1. rutile TiO2 with 1 Be for Ti and 2 F for O in 8 formula units, lowest arrangement found, stress-free, space group Cm, the ideal rutile cell's axes a ≤ b: PBEsol (remark: the same calculation in r2SCAN+rVV10 missed its lab check; the cell is polar, so this may be a frozen ferroelectric's response; undoped rutile TiO2 comes out much too soft) soft-mode frequency along a 83 cm-1, soft-mode frequency along b 172 cm-1, soft-mode frequency along c 92 cm-1, soft-mode share of the ionic permittivity along a 0.16, soft-mode share of the ionic permittivity along b 0.53, soft-mode share of the ionic permittivity along c 0.21
2. TiO2 in its anatase form, (112) film at -3% biaxial strain, space group C2/c, the ideal anatase cell's axes a ≤ b: PBEsol (remark: the same calculation in r2SCAN+rVV10 missed its lab check; r2SCAN+rVV10 missed a lab check of how strain shifts anatase's soft mode) soft-mode frequency along a 225 cm-1, soft-mode frequency along b 225 cm-1, soft-mode frequency along c 344 cm-1, soft-mode share of the ionic permittivity along a 0.47, soft-mode share of the ionic permittivity along b 0.47, soft-mode share of the ionic permittivity along c 0.92
3. perovskite CaTiO3 with 1 Ti vacancy and 2 O vacancies in 8 formula units, lowest arrangement found, stress-free, space group P1, pseudocubic axes a ≤ b ≤ c: PBEsol (remark: the same calculation in r2SCAN+rVV10 missed its lab check; the cell is polar, so this may be a frozen ferroelectric's response) soft-mode frequency along a 83 cm-1, soft-mode frequency along b 83 cm-1, soft-mode frequency along c 103 cm-1, soft-mode share of the ionic permittivity along a 0.13, soft-mode share of the ionic permittivity along b 0.16, soft-mode share of the ionic permittivity along c 0.30
4. rock-salt BeO, stress-free, space group Fm-3m, pseudocubic axes a ≤ b ≤ c: LDA (remark: the same calculation in r2SCAN+rVV10 missed its lab check; the rock-salt cell is probably only metastable; the soft mode is very sensitive to the pseudopotentials) soft-mode frequency along a 126 cm-1, soft-mode frequency along b 126 cm-1, soft-mode frequency along c 126 cm-1, soft-mode share of the ionic permittivity along a 1, soft-mode share of the ionic permittivity along b 1, soft-mode share of the ionic permittivity along c 1